GdCoSi₃ (#107), (100) surface, 6.0 Å film
functional: r2SCAN meta-GGA
density of states within about 0.2 eV of the Fermi energy: 0.429 states/eV per atom
spin polarization near the Fermi level: -3.30 %
largest single-site spin moment (m_max): 7.094 Bohr magnetons

NiCu₃, (001)-oriented film, about 13 Å thick ({10-10} on the underlying hexagonal axes), with Fe for the outermost Cu
functional: GGA-PBEsol
density of states within about 0.2 eV of the Fermi energy: 0.620 states/eV per atom
spin polarization near the Fermi level: -39.89 %
largest single-site spin moment (m_max): 2.868 Bohr magnetons

MgHf₂C (#160), (112̄0) surface, 4.9 Å film
functional: HISS
density of states within about 0.2 eV of the Fermi energy: 0.782 states/eV per atom

RuPtAl4 (R-3m)
functional: r2SCAN meta-GGA
density of states within about 0.2 eV of the Fermi energy: 0.448 states/eV per atom

Co8Al (I4/mmm)
functional: GGA-PBEsol
density of states within about 0.2 eV of the Fermi energy: 0.992 states/eV per atom
spin polarization near the Fermi level: -57.96 %
largest single-site spin moment (m_max): 1.497 Bohr magnetons

LaAu₆ (#15), (100) surface, 7.7 Å film
functional: r2SCAN meta-GGA
remark: doubtful
density of states within about 0.2 eV of the Fermi energy: 0.265 states/eV per atom

Hf₆Zr₂N (#225), (111) surface, 20.6 Å film
functional: GGA-PBEsol
density of states within about 0.2 eV of the Fermi energy: 1.098 states/eV per atom

Sc₃FeIn₃Ge₂ (#189), (101̄0) surface, 6.1 Å film
functional: DFT-LDA
density of states within about 0.2 eV of the Fermi energy: 0.650 states/eV per atom
spin polarization near the Fermi level: -30.87 %
largest single-site spin moment (m_max): 2.018 Bohr magnetons